formula	symmetry	case	theory	calculated band gap [eV]
Ni3Pd2Cu	P-3m1	at 3 GPa	PBEsol+DMFT	0.0
C4F6	R-3m, no. 166	+3% (0001) biaxial strain	PBEsol+D3(BJ)	5.6
AgCu2AsSe4	P-42m, no. 111	-	HSE12s	0.0
La4TaAs2Te	P2/m, no. 10	-	HSE	0.0
Os8Al	I4/mmm	-	r²SCAN	0.0
SnGeSi2O8	Pm, no. 6	in the TiGeSi2O8 lattice	GW (G0W0 from r²SCAN)	5.6
Ba3Ga2Ge2	Immm, no. 71	in the Ba3Al2Ge2 lattice	HSE	0.0
LuNi4Ga2Al	R-3m, no. 166	+0.5% (10-10) biaxial strain	HISS+SOC	0.0